Calculated properties

With r2SCAN, we obtain for TiCd2Sn [P4/mmm, tetragonal] (fixed TiAu2Sn cell) a resistivity ρ at 300 K of 8.7 micro-ohm cm. With PBEsol, we obtain for HfPt5Al [P4/mmm, tetragonal] a resistivity ρ at 300 K of 9.8 micro-ohm cm. With PBEsol, we obtain for Hf2NbSb [P4/mmm] a resistivity ρ at 300 K of 23.1 micro-ohm cm. Calculations on Zr2PdIrCu2In2 [P-4m2, tetragonal] with r2SCAN yield a resistivity ρ at 300 K of 63.6 micro-ohm cm. With r2SCAN, we obtain for W3Ag [Immm, orthorhombic] a resistivity ρ at 300 K of 29.4 micro-ohm cm. With PBEsol, we obtain for Ti2Ag [I4/mmm] a resistivity ρ at 300 K of 24.6 micro-ohm cm. Calculations on Y3SbTe2 [P-3m1, trigonal] with r2SCAN yield a resistivity ρ at 300 K of 35.4 micro-ohm cm. Calculations on SrCaAuAg [Amm2] with PBEsol yield a resistivity ρ at 300 K of 15.2 micro-ohm cm. With PBEsol, we obtain for TiRuIr6 [P4/mmm, tetragonal] a resistivity ρ at 300 K of 14.9 micro-ohm cm. Calculations on ZrNiSi2 [P4/nmm, tetragonal] with PBEsol yield a resistivity ρ at 300 K of 23.3 micro-ohm cm. Calculations on Mg6ZnAl [Amm2, orthorhombic] with r2SCAN yield a resistivity ρ at 300 K of 11.2 micro-ohm cm. With r2SCAN, we obtain for Ta4Nb5 [P-3m1, trigonal] a resistivity ρ at 300 K of 23.7 micro-ohm cm.